Computed values

BEEF-vdW on rev-vdW-DF2 geometries gives an ordered monolayer of the phosphonic acid C12H27O3P (R-PO(OH)2 → RPO3* + H2, R = dodecyl) on bare Cu(111) substrate (4.55 molecules per nm², 1 per cell) (remark: not checked against measurements) a reaction energy per molecule relative to the uncoated surface and gas-phase molecules (negative = favorable) of -0.96 eV and a work function Φ of the uncoated substrate of 4.98 eV.